ThCuON in R3m by r2SCAN+rVV10 → energy of formation -1.9 eV/atom
AlCsSiO4 in P31c by DFT-r2SCAN → energy of formation -3.0 eV/atom
chalcopyrite silver aluminum sulfide by DFT-r2SCAN → energy of formation -0.9 eV/atom
Ta4Hg2C3 in P-3m1 by DFT-r2SCAN → energy of formation -0.5 eV/atom